Calculated properties

CaHfIr2Al [I-4m2] by DFT-r2SCAN (remark: metallic, and in good metals electrons carry most of the heat) => electronic part of the thermal conductivity at 300 K derived from the electrical resistivity via the W–F law 28 W/m-K, bulk/shear modulus ratio 3.51, speed of sound (longitudinal) 4.15 km s⁻¹, sound velocity v_T (shear mode) 1.88 km s⁻¹, mean sound velocity v_m 2.12 km s⁻¹, T_Debye 233 K, glass limit of κ_lat 0.60 W/m-K